First-principles data

compound & space group & system & theory & remark & largest single-site spin moment (m_max) [μB] \\
\hline
tetragonal Y2O2BrI & No. 99 & Se-on-Br substitution (SeBr), 1 out of 4 & rVV10 & doubtful: differences from other cells or methods may come from unequal k-meshes, smearings or other settings & 0.653 \\
CaVO3 & - & (100) film, approximately 8 Å thick, with S on the outermost O sites & DFT (r2SCAN) & - & 1.402 \\